[a mean-field microkinetic model on r2SCAN+rVV10//rev-vdW-DF2 (worse than guessing on published processes)] thermal ALD of Ru on Ru(10-15) from Ru(C2H5)Cp(CO)2, then H2O, doses: 10 Pa for 2 s then 100 Pa for 10 s, with 5 s purges (remark: this model missed its lab check; every site acts as a step edge in the model; the precursor already loosens a ligand as it lands; the model has no sink for the precursor's carbon, so any that stays limits growth; self-limited growth): net growth per cycle of ruthenium at a deposition temperature of 300 °C = 2.7 atoms/nm², net growth per cycle of ruthenium at a deposition temperature of 400 °C = 3.3 atoms/nm²
[a mean-field microkinetic model on RPBE//rev-vdW-DF2 (worse than guessing on published processes)] thermal ALD of RuSi on Ru/Si-terminated CsCl-type RuSi(110) from RuCl4, then Si3H8, doses: 10 Pa for 2 s then 100 Pa for 10 s, with 5 s purges (remark: this model missed its lab check; growth from the precursor alone may be false; some by-products' volatility is assumed; self-limited growth, off the film's composition): net growth per cycle of ruthenium at a deposition temperature of 100 °C = 3.0 atoms/nm², net growth per cycle of silicon at a deposition temperature of 100 °C = 4.5 atoms/nm²